Simulation summary

harmonic transition-state theory on r2SCAN+rVV10//rev-vdW-DF2 gives the reaction Rh(hfac)(CO)2* → Rh(hfac)(CO)* + CO* on Rh(111) precovered with 11.4 Al per nm² (1.57 nm² cell, hfac: hexafluoroacetylacetonate) (remark: the same calculation in rev-vdW-DF2 missed its lab check on clean surfaces' barriers; the surface itself rearranges; it may split as it lands; the layer has a lower arrangement that the search missed; the search may have missed a lower arrangement of the layer; the slab's lower magnetic state isn't used; may be too fast, as any rise to the separated fragments isn't counted) a log10(kf/s⁻¹) at 200 °C of 7.9, a log10(kf/s⁻¹) at 300 °C of 8.7 and a log10(kf/s⁻¹) at 400 °C of 9.3.